Calculated properties

Crystal	System	Method	Remark	¹¹⁵In quadrupole coupling C_Q (eQV_zz/h) [MHz]	EFG asymmetry parameter η
amorphous InGaZnO4 of low density (5.53 g/cm³)	In atom (bonded to 6 O; 2.83 Å from the defect) at interstitial H (charge +1; as a hydroxyl; nearest metals Ga at 2.5 Å, In at 2.7 Å, In at 2.7 Å, In at 2.8 Å and Zn at 3.1 Å)	r2SCAN	such values missed their lab check, which had only other elements; a learned potential made the glass	195	0.86